| Compound | System | Method | Remark | Transition-state energy relative to the separately adsorbed reactants [eV] |
|---|---|---|---|---|
| reaction HCl* + O* → OH* + Cl* on Al/Cu-terminated η2-CuAl(001) (axes b < c < a) | - | r2SCAN+rVV10//rev-vdW-DF2 | the same calculation in rev-vdW-DF2 missed its lab check | 0.08 |
| the reaction RhCl(PF3)2* + Al* → Rh(PF3)2* + AlCl* on Rh(100) | - | RPBE//rev-vdW-DF2 | a bond is so stretched that an adsorbate may be little more than its pieces; the barrier may be far too high, as the path may not begin at the reactant's lowest pose | 0.27 |
| the reaction IrF2* + H* → IrF* + HF* on Ir(100) | - | rev-vdW-DF2 | this method missed its lab check | 0.51 |
| reaction HfNI<sub>2</sub>* + H* → HfNI* + HI* on the Hf/N-terminated HfN(100) surface | - | optB88-vdW//rev-vdW-DF2 | the same calculation in rev-vdW-DF2 missed its lab check; close to its periodic image, so may depend on the cell's size; freeing the products takes more than this barrier; the path's real top is probably higher; only an estimate, as no saddle converged; a reactant or product has no intact minimum | 3.18 |
| step MoO<sub>2</sub>Cl<sub>2</sub>* + B* → MoO<sub>2</sub>Cl* + BCl* on Mo(321) with a preadsorbed B coverage of 16.2 nm⁻² | supercell area of 1.11 nm² | RPBE//rev-vdW-DF2 | it may split as it lands; the barrier may be far too high, as the path may not begin at the reactant's lowest pose; the surface itself rearranges; the layer rearranges into a higher form than its reference, and a lower one may exist; the search may have missed a lower arrangement of the layer | 1.37 |
| the reaction Ru(acac)3* + H* → Ru(acac)2* + Hacac* on Ru(10-15) | Hacac: acetylacetone (enol), acac: acetylacetonate | RPBE//rev-vdW-DF2 | the path may rise further; the barrier may be far too high, as the path may not begin at the reactant's lowest pose; only an estimate, as no saddle converged | 0.49 |